Calculated properties

1. Ge₅NiTaTi (P4/mmm): DFT-PBEsol V/N 15.3 Å³ per atom
2. Hf3Ir2PdZnIn2 (Amm2): MACE-MPA-0 (machine-learned potential) bulk elastic modulus 126 GPa
3. wurtzite ZnSe (P63mc), -0.75% uniaxial strain along [1-100]: DFT-r2SCAN electron effective mass 0.13 m0; vs experiment: unstrained ZnSe (F-43m): electron mass = 0.14 m_e (298 K)
4. AuMn₃N (P4̄m2), biaxial ε_∥ = +3%, (110) plane: DFT-PBEsol optical reflectance for 589 nm light 52.79 %, RI at 589 nm 3.484, RI at 193 nm 1.418, imaginary refractive index (193 nm) 2.227
5. Ag₄Al₅Ni (P3m1): PET-OMat-S (machine-learned potential) bulk elastic modulus 93 GPa
6. NiTi₈ (I4/mmm): DFT-r2SCAN V/N 16.2 Å³ per atom
7. PtAgSn6 (R-3): DFT-PBEsol lattice constant a 6.575 Å, lattice parameter c 15.71 Å, mass density 8.598 g/cc, mean NN distance 2.681 Å
8. AuH₂Li (R3̄m): DFT-HSE06 lattice constant a 3.226 Å, lattice parameter c 14.35 Å, mass density 7.930 g/cc, mean NN distance 1.737 Å
9. NiPd5Si3 (I-4m2), -1.5% uniaxial strain along [100]: HSEsol computed E_g 0.00 eV
10. Rb2NiH4 (I4/mmm): DFT-HSE06 computed direct band gap 3.019 eV
11. Cd₄S₃Se₃Zn₂ (C2/m): SOGGA (remark: doubtful: it includes the strain energy of another functional's geometry) ΔE_f -0.45 eV per atom
12. BiNa₂Rb (Cmcm): DFT-PBEsol V/N 40.1 Å³ per atom
13. AlCa₂Ga₃Zn₄ (C222): PET-OMat-S (machine-learned potential) Hill shear modulus 21.10 GPa, Hill Young's modulus E_H 56.02 GPa, Voigt-Reuss-Hill Poisson ratio ν_VRH 0.327, aggregate compressional wave velocity V_P 4.090 km/s, v_t (polycrystal) 2.072 km/s, Debye temperature from elastic constants 256.8 K
14. AlBiGaN (Pmn2₁), (010) plane strained biaxially by +3.6%, remaining dimensions unchanged: HSE06+D3(BJ) computed E_g 0.00 eV
15. Hg₆Mg₂S₅Se₃ (P3m1), biaxial ε_∥ = -2.4%, (112̄0) plane: MACE-MPA-0+D3(BJ) (machine-learned potential) V/N 25.9 Å³ per atom
16. Co₂Fe₇ (P3̄m1), biaxial ε_∥ = +1%, (0001) plane: DFT-PBEsol V/N 11.2 Å³ per atom
17. SrFeBi2O6 (R3): PET-OMat-S (machine-learned potential) lowest zone-centre optic mode frequency (negative when imaginary) 94.36 cm⁻¹
18. CH₄ (I4̄3m), under an applied pressure of 1.5 GPa: HSE06+D3 (remark: doubtful: two programs disagree under rVV10) V/N 7.6 Å³ per atom
19. S₅SeSnZn₅ (Pm): PET-OMat-S (machine-learned potential) bulk elastic modulus 50 GPa
20. ordered SnSe₀.₅Te₀.₅ (P4/mmm): PET-OMat-S (machine-learned potential) V/N 30.4 Å³ per atom
21. Zr2TiCo3Cu6 (Fmmm): DFT-r2SCAN density of states N(E) averaged over approximately E_F ± 0.4 eV 0.377 states/eV per atom
22. Ca3FeRuS8 (R3m): DFT-r2SCAN net magnetization 0.29 μ_B/atom
23. Ni₂Pd₃Pt₄ (Immm): MACE-MPA-0 (machine-learned potential) ΔE_f -0.03 eV per atom
24. Nb5MoCo4 (P4/mmm), -1% biaxial strain in the (001) plane: DFT-r2SCAN lattice constant a 3.164 Å, lattice parameter c 14.37 Å, mass density 9.189 g/cc, mean NN distance 2.647 Å, shortest Nb–X distance (X in the first shell) 2.614 Å, longest Nb–X distance (X = first-shell neighbor) 3.164 Å